Calculated properties

In₄Rh₂Zr₅ (Pbam) | DFT-r2SCAN | elongation of the equilibrium shape: 1.04 | flatness of the equilibrium shape: 1.004 | share of the equilibrium shape on its main form of face: 19 % | mean surface energy of the equilibrium shape: 1.56 J/m² | formation energy of a 5 nm particle: -0.395 eV per atom | sphericity of the equilibrium shape: 0.95
BiIn2Te4 (I4/m) | r2SCAN+rVV10 (remark: with most of the surface rearranged) | elongation of the equilibrium shape: 1.26 | flatness of the equilibrium shape: 1 | mean surface energy of the equilibrium shape: 0.34 J/m² | formation energy of a 5 nm particle: -0.200 eV per atom | sphericity of the equilibrium shape: 0.94
Pt₄Ni₇ (P-1) | DFT-r2SCAN | elongation of the equilibrium shape: 1.018 | flatness of the equilibrium shape: 1 | share of the equilibrium shape on its main form of face: 21 % | mean surface energy of the equilibrium shape: 1.89 J/m² | formation energy of a 5 nm particle: 0.119 eV per atom | sphericity of the equilibrium shape: 0.91
BiSb3Te3 (R-3m) | r2SCAN+D4 | elongation of the equilibrium shape: 1 | flatness of the equilibrium shape: 3.13 | share of the equilibrium shape on its main form of face: 61 % | mean surface energy of the equilibrium shape: 0.25 J/m² | formation energy of a 5 nm particle: -0.049 eV per atom